DFT results

scalar-relativistic LDA gives the Be + Si system (two neutral atoms in free space) (lowest-energy electronic solution found, vs. two non-interacting atoms) (remark: not checked against measurements) a two-body interaction energy at 0.05 Å separation of 11510.1 eV, a two-body interaction energy at 0.07 Å separation of 7360.3 eV, a two-body interaction energy at 0.1 Å separation of 4391.4 eV, a two-body interaction energy at 0.125 Å separation of 3088.0 eV, a two-body interaction energy at 0.15 Å separation of 2277.2 eV and a two-body interaction energy at 0.2 Å separation of 1377.5 eV.
scalar-relativistic MP2 predicts that the I + Ir system (two neutral atoms in free space) (lowest-energy electronic solution found, vs. two non-interacting atoms) (remark: not checked against measurements) has a two-body interaction energy at 0.5 Å separation of 4368.2 eV, a two-body interaction energy at 0.6 Å separation of 2439.4 eV, a two-body interaction energy at 0.7 Å separation of 1409.1 eV, a two-body interaction energy at 0.8 Å separation of 837.4 eV, a two-body interaction energy at 0.9 Å separation of 518.1 eV and a two-body interaction energy at 1 Å separation of 328.7 eV.
scalar-relativistic r2SCAN gives the H + Sr system (two neutral atoms in free space) (lowest-energy electronic solution found, vs. two non-interacting atoms) (remark: not checked against measurements) a two-body interaction energy at 0.05 Å separation of 7320.3 eV, a two-body interaction energy at 0.07 Å separation of 4588.4 eV, a two-body interaction energy at 0.1 Å separation of 2695.5 eV, a two-body interaction energy at 0.125 Å separation of 1879.3 eV, a two-body interaction energy at 0.15 Å separation of 1367.5 eV and a two-body interaction energy at 0.2 Å separation of 790.3 eV.
scalar-relativistic PBE0 gives the Ga + Bi system (two neutral atoms in free space) (lowest-energy electronic solution found, vs. two non-interacting atoms) (remark: not checked against measurements) a two-body interaction energy at 0.35 Å separation of 8914.4 eV, a two-body interaction energy at 0.4 Å separation of 6152.6 eV, a two-body interaction energy at 0.45 Å separation of 4357.8 eV, a two-body interaction energy at 0.5 Å separation of 3114.7 eV, a two-body interaction energy at 0.6 Å separation of 1652.6 eV and a two-body interaction energy at 0.7 Å separation of 944.8 eV.
scalar-relativistic LDA gives an isolated pair of neutral F and S atoms (lowest electronic state found, relative to the separate atoms) (remark: not checked against measurements) a two-body interaction energy at 0.35 Å separation of 945.9 eV, a two-body interaction energy at 0.4 Å separation of 677.7 eV, a two-body interaction energy at 0.45 Å separation of 504.2 eV, a two-body interaction energy at 0.5 Å separation of 387.5 eV, a two-body interaction energy at 0.6 Å separation of 234.1 eV and a two-body interaction energy at 0.7 Å separation of 129.7 eV.
scalar-relativistic r2SCAN predicts that the Ca + Hg system (two neutral atoms in free space) (lowest-energy electronic solution found, vs. two non-interacting atoms) (remark: not checked against measurements) has a two-body interaction energy at 1.3 Å separation of 50.91 eV, a two-body interaction energy at 1.4 Å separation of 35.05 eV, a two-body interaction energy at 1.5 Å separation of 24.50 eV, a two-body interaction energy at 1.6 Å separation of 17.39 eV, a two-body interaction energy at 1.8 Å separation of 8.958 eV and a two-body interaction energy at 2 Å separation of 4.652 eV.
scalar-relativistic CCSD(T) predicts that the Y + Lu system (two neutral atoms in free space) (lowest-energy electronic solution found, vs. two non-interacting atoms) (remark: not checked against measurements) has a two-body interaction energy at 1.6 Å separation of 17.91 eV, a two-body interaction energy at 1.8 Å separation of 7.816 eV, a two-body interaction energy at 2 Å separation of 3.020 eV, a two-body interaction energy at 2.2 Å separation of 0.993 eV and a two-body interaction energy at 2.4 Å separation of 0.036 eV.
scalar-relativistic CCSD(T) gives the Be + Fe system (two neutral atoms in free space) (lowest-energy electronic solution found, vs. two non-interacting atoms) (remark: not checked against measurements) a two-body interaction energy at 0.35 Å separation of 618.4 eV, a two-body interaction energy at 0.4 Å separation of 438.5 eV, a two-body interaction energy at 0.45 Å separation of 321.7 eV, a two-body interaction energy at 0.5 Å separation of 241.1 eV, a two-body interaction energy at 0.6 Å separation of 137.9 eV and a two-body interaction energy at 0.7 Å separation of 78.71 eV.